DD-PBE0 on HSE06 geometries predicts that Ag on Zn's site next to Mg on Zn's site in wurtzite ZnO (P63mc) (charge 0, spin 1/2, about C1 symmetry, nucleus: O with 3 Zn at 1.95 to 1.96 Å and 1 Ag at 2.23 Å, 2.23 Å from the atom with the most spin) has an isotropic ¹⁷O hyperfine coupling a of -29.0 MHz, an axial ¹⁷O hyperfine coupling b (A∥ = a + 2b) of -22.0 MHz, a quadrupole coupling eQVzz/h of ¹⁷O of -1.78 MHz and a net spin on the atom (in its Voronoi cell) of 0.129 electrons.